First-principles data

r2SCAN+rVV10 predicts that defect stannite ZnIn2Se4 has a distance between the nearest zinc and selenium atoms of 2.46 Å and a distance between the nearest indium and selenium atoms of 2.60 Å.
r²SCAN gives hexagonal Ba2Sr3Al5Sn (P-6m2) a shortest Al–Al bond length of 2.70 Å, a distance between the nearest strontium and aluminum atoms of 3.42 Å, a distance between the nearest strontium and tin atoms of 3.42 Å and a distance between the nearest barium and aluminum atoms of 3.66 Å.